First-principles data

## rhombohedral Cs2PbBi2Te5 in R3m
r2SCAN+rVV10 results
net magnetization: 0.00 μB per atom